DFT results

Within r2SCAN+rVV10, the (10-10) surface of gamma-In2Se3 [P61] (ending in Se over half a plane of Se, 2 In, half a plane of Se and Se) is found to have a filled surface states above valence top of 0.25 eV, an empty surface states below conduction bottom of 0.12 eV and a tensile surface stress averaged over directions of 0.2 N/m.
A (100)-oriented surface of tetragonal BaAl<sub>4</sub>Sb<sub>2</sub>O<sub>12</sub> [I4/m] (outermost layer 3 O, subsurface Al<sub>4</sub>Sb<sub>2</sub>O<sub>6</sub>) was studied in r2SCAN meta-GGA, where its filled surface states above valence top equals 0.90 eV, its empty surface states below conduction bottom equals 0.78 eV and its tensile surface stress averaged over directions equals 2.0 N/m.
Within r2SCAN meta-GGA, a (10-12)-oriented surface of trigonal CaCu<sub>2</sub>S<sub>2</sub> (calcium copper sulfide) [P-3m1] (outermost layer S, subsurface Cu) is found to have a filled surface states above valence top of 0.16 eV and a tensile surface stress averaged over directions of 0.3 N/m.
Within r2SCAN meta-GGA, the (110) surface of BeCN2 [I-42d] (ending in N over BeC) is found to have a filled surface states above valence top of 0.29 eV and a tensile surface stress averaged over directions of 0.4 N/m.
Within r2SCAN+U, a (010)-oriented surface of monoclinic SrFe<sub>3</sub>(P<sub>2</sub>O<sub>7</sub>)<sub>2</sub> [P2<sub>1</sub>/c] (outermost layer O (out of FeO<sub>2</sub>), subsurface O, P, O, FeO (out of FeO<sub>2</sub>) and O) is found to have a filled surface states above valence top of 0.11 eV and a tensile surface stress averaged over directions of 0.0 N/m.
A (0001)-oriented surface of hexagonal Ba<sub>3</sub>InRu<sub>2</sub>O<sub>9</sub> (barium indium ruthenium oxide) [P6<sub>3</sub>/mmc] (outermost layer a half layer of In, subsurface 3 O) was studied in r2SCAN meta-GGA, where its filled surface states above valence top equals 0.11 eV and its tensile surface stress averaged over directions equals 0.8 N/m.
A (001)-oriented surface of orthorhombic CaFeGaO<sub>4</sub> (calcium iron gallium oxide) [Cmcm] (outermost layer a half layer of CaO<sub>2</sub>, subsurface FeGaO<sub>2</sub>, CaO<sub>2</sub>, FeGaO<sub>2</sub>, CaO<sub>2</sub>, FeGaO<sub>2</sub>, CaO<sub>2</sub> and FeGaO<sub>2</sub>) was studied in r2SCAN+U, where its filled surface states above valence top equals 0.18 eV, its empty surface states below conduction bottom equals 0.66 eV and its tensile surface stress averaged over directions equals 1.0 N/m.
A (11-1)-oriented surface of monoclinic SrRuO<sub>3</sub> (strontium ruthenium oxide) [P2<sub>1</sub>/m] (outermost layer O, subsurface O and Ru) was studied in r2SCAN meta-GGA, where its filled surface states above valence top equals 0.32 eV, its empty surface states below conduction bottom equals 0.10 eV and its tensile surface stress averaged over directions equals 0.6 N/m.
The (010) surface of CsSbF4 [Pbam] (ending in 2 F over half a plane of Sb and 2 F) was studied in r2SCAN meta-GGA, where its filled surface states above valence top equals 0.16 eV and its tensile surface stress averaged over directions equals -0.1 N/m.
A (111)-oriented surface of monoclinic LaV<sub>3</sub>O<sub>9</sub> (lanthanum vanadium oxide) [P2<sub>1</sub>/m] (outermost layer a half layer of O, subsurface a half layer of O, a half layer of O and O) was studied in r2SCAN meta-GGA, where its filled surface states above valence top equals 0.37 eV and its tensile surface stress averaged over directions equals 1.3 N/m.
Within r2SCAN meta-GGA, a (001)-oriented surface of monoclinic ZrMo<sub>2</sub>O<sub>8</sub> (zirconium molybdenum oxide) [C2/c] (outermost layer O, subsurface O and O) is found to have a filled surface states above valence top of 0.15 eV and a tensile surface stress averaged over directions of 2.2 N/m.
Within r2SCAN+rVV10, a (100)-oriented surface of orthorhombic Cs<sub>2</sub>ZnCl<sub>4</sub> (cesium zinc chloride) [Pnma] (outermost layer Cs, subsurface 2 Cl, Cl, Zn and Cs) is found to have a filled surface states above valence top of 0.70 eV and a tensile surface stress averaged over directions of 0.1 N/m.